Computed values

[MACE-MPA-0 (machine-learned potential)] Cu3Pd5 (C2/m) (remark: doubtful): formation energy per atom = -0.02 eV/atom
[PBEsol] VAg3O4 (Imm2): formation energy per atom = -0.94 eV/atom
[OFR2] AlZn2Ba (Cmcm) (remark: doubtful: it includes the strain energy of another functional's geometry): formation energy per atom = -0.22 eV/atom
[r²SCAN+D3(BJ)-ATM] Y5TiZn6 (Immm): formation energy per atom = -0.33 eV/atom
[HSE06] Sc2AsSb (Fd-3m) (remark: doubtful: it includes the strain energy of another functional's geometry): formation energy per atom = -1.35 eV/atom
[LDA] ordered Ti1.5Hf1.5C2 (P3m1) (remark: doubtful: it includes the strain energy of another functional's geometry): formation energy per atom = -0.75 eV/atom
[OFR2] In2B2N3As (P3m1) (remark: doubtful: it includes the strain energy of another functional's geometry): formation energy per atom = -0.08 eV/atom
[LDA] MgAg2SnS4 (P-42m) (remark: doubtful: it includes the strain energy of another functional's geometry): formation energy per atom = -0.58 eV/atom
[MACE-MPA-0 (machine-learned potential)] MoPtTe4 (C2/m) (remark: doubtful: it includes the strain energy of another functional's geometry): formation energy per atom = -0.19 eV/atom
[PBEsol] Co4Ge (C2/c), FM state: formation energy per atom = -0.05 eV/atom
[HSE06] Pt5LuAs (P4/mmm) (remark: doubtful: it includes the strain energy of another functional's geometry): formation energy per atom = -0.94 eV/atom
[HSE06] CuV7 (I4/mmm): formation energy per atom = 0.06 eV/atom
[RPA@r²SCAN] V2CrTi (P4/mmm): formation energy per atom = 0.08 eV/atom
[OFR2] W2Hf5 (R-3m) (remark: doubtful: it includes the strain energy of another functional's geometry): formation energy per atom = 0.16 eV/atom
[PBEsol] Nb2BaLi2O7 (I4/mmm): formation energy per atom = -2.79 eV/atom
[vdW-DF-cx] Bi2CuZr6 (P-62m): formation energy per atom = -0.31 eV/atom
[SCAN+rVV10] FePtP2 (P21/m) (remark: doubtful: it includes the strain energy of another functional's geometry): formation energy per atom = -0.42 eV/atom
[LDA] Mn5Ru (P-62m) (remark: doubtful: it includes the strain energy of another functional's geometry): formation energy per atom = -0.01 eV/atom
[HSE06] W2TaBC (Pmc21) (remark: doubtful: it includes the strain energy of another functional's geometry): formation energy per atom = 0.02 eV/atom
[SevenNet-0 (machine-learned potential)] Ti3Y5N8 (R-3m): formation energy per atom = -1.59 eV/atom
[PBEsol] Pb4ZnSeTe4 (Imm2): formation energy per atom = -0.16 eV/atom
[r2SCAN] Ga2AgCuTa4 (Pm): formation energy per atom = -0.01 eV/atom
[PET-OMat-S (machine-learned potential)] Pt5CuAl4 (P4/mmm): formation energy per atom = -0.85 eV/atom
[HSE06] NiVSb2 (P63/mmc): formation energy per atom = -0.14 eV/atom
[HSE06] Ta2FeGaO8 (Cm): formation energy per atom = -2.52 eV/atom
[OFR2] HfPt4Se7Te3 (P3m1) (remark: doubtful: it includes the strain energy of another functional's geometry): formation energy per atom = -0.61 eV/atom
[vdW-DF-cx] ZnSnSe2 (P3m1) (remark: doubtful: it includes the strain energy of another functional's geometry): formation energy per atom = -0.37 eV/atom
[PET-OMat-S (machine-learned potential)] Ni6CoW (Fmmm): formation energy per atom = -0.02 eV/atom
[MS0] AlIn4P3As2 (Imm2): formation energy per atom = -0.35 eV/atom
[r2SCAN] ZnNiRhTa (I-4m2): formation energy per atom = -0.43 eV/atom
[PBE+U] MnV2Na3O6 (P-1): formation energy per atom = -2.23 eV/atom
[PET-OMAD-S (machine-learned potential)] Sn5Ge6C (P3m1): formation energy per atom = 0.35 eV/atom